Compound & Symmetry & Theory & Total magnetic moment per atom [μB per atom] \\
\hline
RbLiHfTe₃ & Pnma & r²SCAN & 0.00 \\
Ti₆AuIn & Fm-3m & r²SCAN & 0.99 \\
TiSn₆F₁₆ & C2/c & r²SCAN+rVV10 & 0.00 \\
LiMg₄AlP₄ & C2/m & LAK & 0.00 \\
LiMg₂Tl & Fm-3m & r²SCAN & 0.00 \\
K2NiF4-type Sr₂MoO₄ & - & r²SCAN & 0.00 \\
CsLaW₂O₈ (cesium lanthanum double tungstate) & P-3m1 & r²SCAN & 0.00 \\
BaNi₂Sn & P6₃/mmc & r²SCAN & 0.00 \\
Ca₃NiGa₂Ge₃ & P-62m & PBE & 0.00 \\
Cs₂PtAu & P-3m1 & r²SCAN+rVV10 & 0.00 \\
Nb₂PI₂ & P-3m1 & PBE & 0.00 \\
CaNiSn & Pnma & r²SCAN & 0.00 \\
CeHg₂O₂F₄ & P-3m1 & r²SCAN+rVV10 & 0.00 \\
BeHfSe₃ & Cmc2₁ & rev-vdW-DF2 & 0.00 \\
Ti2CH2 & P-3m1 & r²SCAN+rVV10 & 0.00 \\
Sr₃Zr₂O₇ & I4/mmm & r²SCAN+rVV10 & 0.00 \\